With r2SCAN+rVV10, we obtain for XeF₂ adsorbed on the bare (110) facet of Ta (coverage 0.81 per nm², reacted: split into Xe (unbound) and 2 × F (on Ta), 2 Xe-F bonds opened) a d_min(F_ads-Ta_surf) of 2.19 Å.